First-principles data

At the r2SCAN level, a Ga atom (bonded to 3 O and 1 H; to 4 O without the defect; 1.78 Å from the defect) at an O vacancy holding one H (charge +1; as H on metal; the missing O was bonded to 2 Ga and 2 Zn; nearest metals Ga at 1.8 Å, Ga at 1.9 Å, Zn at 2.6 Å, Zn at 3.3 Å and Zn at 3.6 Å) in low-density a-InGaZnO4 (ρ = 5.24 g/cm³) (remark: such values missed their lab check; a learned potential made the glass) shows a ⁷¹Ga quadrupolar coupling constant C_Q of 28.5 MHz and a η (EFG) of 0.67.